Calculations on Zn4Ni15Cr [P4/mmm, No. 123] with r²SCAN yield an electric field gradient (EFG) Vzz at chromium nuclei of 0.43 ×10²¹ V/m², a Cr-site field-gradient asymmetry parameter of 0.00, an absolute value of the nuclear quadrupole coupling constant of chromium of 1.57 MHz and a Cr NQR frequency ν_NQR (highest line) of 0.783 MHz.
With r²SCAN, we obtain for NaRhGeO4 [Imma] an electric field gradient (EFG) Vzz at germanium nuclei of -6.94 ×10²¹ V/m², a Ge-site field-gradient asymmetry parameter of 0.45, an absolute value of the nuclear quadrupole coupling constant of germanium of 32.9 MHz and a Ge NQR frequency ν_NQR (highest line) of 5.39 MHz.